Calculated properties

## a-InGaZnO4 (low density, 5.53 g/cc), Ga atom (bonded to 4 O; 3.65 Å from the defect) at an O vacancy holding one H (charge -1; as H on metal; the missing O was bonded to 1 In and 2 Ga; nearest metals Ga at 1.6 Å, In at 2.1 Å, Ga at 2.5 Å, Zn at 3.4 Å and In at 3.5 Å)
HSE06 on r²SCAN geometries results
remark: such values missed their lab check; a learned potential made the glass; metals trap two of the electrons, and in HSE06 such forms are almost never as stable as charge +1; includes a lasting rearrangement of the glass
gallium-71 quadrupolar coupling C_Q: 19.0 MHz